a learned potential predicts that amorphous Si58Ta31Sc11 oxynitride with 30% N has a density (d) of 4.482 g/cm^3, an atomic number density ρ$_0$ of 72.32 atoms/nm³ and a mean coordination of the cations of 4.519. r²SCAN+rVV10 predicts that melt-quenched amorphous In–Mg–O (35.4 at.% In, 5.8 at.% Mg and 58.8 at.% O) (remark: a learned potential made the glass) has a mass per unit volume of 6.575 g/cm^3, a Young's modulus of 115 GPa, an average cation coordination of 5.57, an average distance between bonded atoms of 2.147 Å and a formation energy per atom of -1.91 eV per atom. r²SCAN+rVV10 predicts that melt-quenched amorphous GeSbTe (atomic ratio Ge:Sb:Te = 15:30:55) (remark: a learned potential made the glass) has a mass per unit volume of 5.834 g/cm^3, a Young's modulus of 24.7 GPa, an average coordination number of 2.79, an average distance between bonded atoms of 2.840 Å and a formation energy per atom of 0.0256 eV per atom. r²SCAN+rVV10 gives melt-quenched amorphous Al–Y–Sr–O (22.9 at.% Al, 10.8 at.% Y, 7.9 at.% Sr and 58.4 at.% O) (remark: a learned potential made the glass) a mass per unit volume of 3.942 g/cm^3, a Young's modulus of 102 GPa, an average cation coordination of 5.23, an average distance between bonded atoms of 2.143 Å and a formation energy per atom of -3.41 eV per atom.